{"compound": "Cu", "space_group": "Fm-3m", "system": "Co impurity on the (100) surface, unreconstructed vicinal (9 -1 1) surface, steps along [011], terrace width 11.4 Å, one Co per 7.6 Å of step length, Co substituting for a surface-layer Cu atom at the foot of the step", "method": "RPBE on rescaled PBEsol geometries", "magnetic moment of Co [μB]": 1.7}
{"compound": "Rh", "space_group": "Fm-3m", "system": "Co impurity on the (111) surface, vicinal (332) face without reconstruction, 12.3 Å terraces separated by close-packed B ledges (triangular microfacets), one Co solute per 8.0 Å of ledge, replacing an outermost-layer Rh atom at the foot of the ledge", "method": "PBEsol", "magnetic moment of Co [μB]": 1.7}